Simulation summary

WTiNbVO8 in Pm, monoclinic was studied in PBE (remark: doubtful: it includes the strain energy of another functional's geometry), where its E_mix (ref. WTiV2O8 and WTiNb2O8, both Pm) equals -2.934 meV per atom.